Computed values

monoclinic Ni7PdGe4Si4 in #6, Ge-site In (site 2 of 4), 12.5% In by DFT (PBE) → electronic density of states near the Fermi level (within about 0.4 eV) 0.318 states/eV per atom
trigonal TiZr3Hf2N6 in #156 by DFT (PBEsol) → electronic density of states near the Fermi level (within about 0.4 eV) 0.322 states/eV per atom
monoclinic VMo2WS8 in #8 by rVV10 (remark: doubtful) → electronic density of states near the Fermi level (within about 0.4 eV) 0.246 states/eV per atom
6R-CaSi2 in #166, neutral interstitial Si, 24-atom cell by revTPSS → electronic density of states near the Fermi level (within about 0.4 eV) 0.244 states/eV per atom
trigonal TaSiC2 in #156 by DFT (PBEsol) → electronic density of states near the Fermi level (within about 0.4 eV) 0.256 states/eV per atom
TiGeSi in Fdd2, neutral Ge vacancy, 36-atom cell by r2SCAN meta-GGA → electronic density of states near the Fermi level (within about 0.4 eV) 0.429 states/eV per atom
tetragonal PbZnPd6 in #123, Pb-site Al, 1 in 4 by r2SCAN meta-GGA → electronic density of states near the Fermi level (within about 0.4 eV) 0.757 states/eV per atom
hexagonal Ga3Mg in #194, Mg-site Pb, 1 in 6 by r2SCAN meta-GGA → electronic density of states near the Fermi level (within about 0.4 eV) 0.399 states/eV per atom
Pd in Fm-3m by optB88-vdW (remark: doubtful) → electronic density of states near the Fermi level (within about 0.4 eV) 1.571 states/eV per atom
triclinic In4NPAs2 in #1, N-site S, 1 in 4 by DFT-LDA (remark: doubtful: the average over energy may be far from the value at the Fermi level itself, and can even change the other way) → electronic density of states near the Fermi level (within about 0.4 eV) 0.095 states/eV per atom
Heusler AlRu2Nb, Nb-site Ta, 1 in 8 by DFT-LDA → electronic density of states near the Fermi level (within about 0.4 eV) 0.125 states/eV per atom
tetragonal Ni6CoMn in #123 by DFT (PBE) → electronic density of states near the Fermi level (within about 0.4 eV) 1.148 states/eV per atom, near-EF spin polarization -53.88 %, maximum atom-resolved spin moment 3.300 Bohr magnetons
trigonal Pb2Ag5O6 in #162, neutral H interstitial, 26-atom cell by DFT (PBE) → electronic density of states near the Fermi level (within about 0.4 eV) 0.148 states/eV per atom
Bi3Se4, Se-site Te (6-fold site) in a sheet, 1 in 16 by r2SCAN meta-GGA (remark: doubtful) → electronic density of states near the Fermi level (within about 0.4 eV) 0.335 states/eV per atom
orthorhombic ordered Ba0.5Sr0.5Si6 in #38 by PW91 → electronic density of states near the Fermi level (within about 0.4 eV) 0.299 states/eV per atom, enthalpy of mixing ΔH_mix from the Cmcm end members SrSi6 and BaSi6 0.643 meV atom⁻¹
trigonal CuAl2 in #164, Al-site Zn, 1 in 18 by DFT (PBEsol) → electronic density of states near the Fermi level (within about 0.4 eV) 0.274 states/eV per atom
cubic In3Te4 in #227, neutral C interstitial, 28-atom cell by r2SCAN meta-GGA (remark: doubtful: the cells may differ in a second way, such as a distortion that only some of them made, so their differences needn't come from the stated change) → electronic density of states near the Fermi level (within about 0.4 eV) 0.207 states/eV per atom
tetragonal Ti2HfN3 in #139 by DFT (PBE) → electronic density of states near the Fermi level (within about 0.4 eV) 0.381 states/eV per atom
B2 ZnY in #221 by DFT (PBE) → electronic density of states near the Fermi level (within about 0.4 eV) 0.916 states/eV per atom, intraband plasma frequency ωp (isotropic average) 4.161 eV, orientation-averaged ρλ product 10.83 10⁻¹⁶ Ω m²
AgSb2AlTe5 in P3m1, Sn substituting for Al, 1 in 4 by rev-vdW-DF2 → electronic density of states near the Fermi level (within about 0.4 eV) 0.281 states/eV per atom
trigonal NiPt4Si5 in #156, Si-site Al (site 2 of 5), 6.67% Al by DFT (PBE) → electronic density of states near the Fermi level (within about 0.4 eV) 0.368 states/eV per atom
rhombohedral SnCSi6 in #160, Sn-site Bi, 1 in 4 by LAK → electronic density of states near the Fermi level (within about 0.4 eV) 0.118 states/eV per atom
NbMoS4 in R3m, neutral Nb vacancy, 24-atom cell by vdW-DF-cx → electronic density of states near the Fermi level (within about 0.4 eV) 0.281 states/eV per atom
trigonal ZnNiLa in #157 by SCAN → electronic density of states near the Fermi level (within about 0.4 eV) 0.649 states/eV per atom